Relaxed structures from a DFT study of ZrCp(NMe2)3 adsorbed on Ge(100)-(2×1), with one H on each dimer atom

They can include metastable forms and reference structures, such as a clean host or a free molecule. Learned potentials proposed many of the starting structures, and made any amorphous part.

A slab (C11Ge56H47N3Zr), relaxed in r2SCAN+rVV10 with the first 32 atoms held:
118
Lattice="11.3135 0 0 0 11.3135 0 0 0 35" pbc="T T F"
H 3.677 0.849 5.007
H 9.331 0.846 5
H 4.808 1.98 5.007
H 10.467 1.982 5
H 0.846 3.674 5
H 6.505 3.677 5.007
H 1.982 4.811 5
H 7.637 4.808 5.007
H 3.674 6.503 5
H 9.334 6.505 5.007
H 4.811 7.639 5
H 10.465 7.637 5.007
H 0.849 9.334 5.007
H 6.503 9.331 5
H 1.98 10.465 5.007
H 7.639 10.467 5
Ge 2.828 0 5.937
Ge 8.485 0 5.937
Ge 0 2.828 5.937
Ge 5.657 2.828 5.937
Ge 2.828 5.657 5.937
Ge 8.485 5.657 5.937
Ge 0 8.485 5.937
Ge 5.657 8.485 5.937
Ge 1.414 1.414 7.352
Ge 7.071 1.414 7.352
Ge 4.243 4.243 7.352
Ge 9.899 4.243 7.352
Ge 1.414 7.071 7.352
Ge 7.071 7.071 7.352
Ge 4.243 9.899 7.352
Ge 9.899 9.899 7.352
Ge 11.291 0.024 8.76
Ge 2.805 2.85 8.759
Ge 8.511 2.806 8.758
Ge 0.021 5.632 8.755
Ge 5.635 5.678 8.758
Ge 2.849 8.466 8.758
Ge 8.463 8.509 8.758
Ge 5.677 11.292 8.756
Ge 4.242 1.412 10.084
Ge 7.077 4.244 10.081
Ge 9.9 7.069 10.079
Ge 1.413 9.903 10.088
Ge 4.239 7.071 10.249
Ge 9.905 1.42 10.259
Ge 1.403 4.235 10.254
Ge 7.074 9.908 10.251
Ge 5.668 2.822 11.435
Ge 8.489 5.658 11.445
Ge 0 8.479 11.44
Ge 2.822 0.008 11.454
Ge 8.491 0.009 11.716
Ge 11.309 2.829 11.74
Ge 2.817 5.652 11.699
Ge 5.658 8.491 11.697
Ge 1.5 1.333 13.038
Ge 7 1.508 13.014
Ge 4.32 4.157 12.966
Ge 9.804 4.334 13.025
Ge 7.153 7.004 12.984
Ge 1.324 7.14 12.999
Ge 9.982 9.814 12.993
Ge 4.166 9.979 12.989
Ge 5.138 0.521 14.25
Ge 6.152 5.156 14.224
Ge 2.315 8.992 14.244
Ge 3.394 2.3 14.259
Ge 7.922 3.397 14.283
Ge 10.765 6.205 14.273
Ge 9.003 7.969 14.262
Ge 0.545 10.743 14.255
H 0.446 3.428 15.495
H 5.724 5.569 15.641
H 5.502 0.127 15.692
H 3.09 2.705 15.71
H 8.263 3.061 15.749
H 11.134 5.849 15.722
H 8.622 8.358 15.702
H 2.688 8.621 15.691
H 0.165 11.041 15.713
H 10.592 2.125 15.76
H 9.035 0.561 16.206
C 0.122 2.652 16.21
H 0.958 1.94 16.297
H 8.026 5.569 16.712
C 8.869 0.581 17.274
H 6.028 4.017 17.337
H 1.146 4.82 17.277
H 6.768 1.286 17.421
N 11.084 3.228 17.484
C 8.352 5.416 17.755
H 9.441 5.502 17.77
C 7.668 0.953 17.915
C 0.879 4.02 17.986
H 1.786 3.409 18.125
H 10.827 11.223 18.098
C 9.81 0.233 18.271
C 6.485 4.037 18.339
N 7.926 4.129 18.277
H 7.937 6.244 18.349
Zr 9.414 2.746 18.637
H 6.172 3.139 18.87
H 0.628 4.483 18.94
H 6.058 4.903 18.866
C 7.859 0.829 19.31
C 9.184 0.383 19.531
H 7.131 1.05 20.078
H 0.351 2.065 20.337
H 9.637 0.194 20.493
N 10.037 3.393 20.486
H 8.549 4.778 20.965
C 11.19 2.734 21.063
H 0.641 3.463 21.374
C 9.402 4.283 21.43
H 10.102 5.056 21.78
H 10.929 2.136 21.95
H 9.044 3.747 22.324

The free adsorbate (C11H23N3Zr), relaxed in r2SCAN+rVV10:
38
C11H23N3Zr
Zr -0.116 0.054 0.219
C 0.207 0.89 2.645
C -0.363 -0.404 2.751
C -1.67 -0.351 2.221
C -1.901 0.969 1.769
C -0.743 1.738 2.043
H 1.201 1.174 2.957
H 0.116 -1.28 3.16
H -2.36 -1.178 2.148
H -2.806 1.336 1.306
H -0.61 2.784 1.81
C 2.404 -0.807 -0.948
N 1.805 -0.674 0.372
C 2.761 -1.008 1.398
H 3.273 -0.143 -1.071
H 2.746 -1.837 -1.13
H 1.686 -0.556 -1.735
H 3.647 -0.355 1.354
H 3.123 -2.041 1.288
H 2.322 -0.913 2.389
C -0.774 1.797 -2.356
N 0.004 1.6 -1.156
C 0.851 2.738 -0.878
H -1.442 2.67 -2.281
H -0.127 1.968 -3.231
H -1.387 0.919 -2.565
H 1.544 2.938 -1.71
H 0.272 3.662 -0.711
H 1.46 2.563 0.014
C -0.707 -2.727 -1.163
N -1.159 -1.402 -0.801
C -2.578 -1.247 -1.028
H -0.885 -2.935 -2.229
H -1.233 -3.507 -0.591
H 0.362 -2.833 -0.971
H -2.833 -1.379 -2.091
H -3.173 -1.978 -0.457
H -2.917 -0.247 -0.74
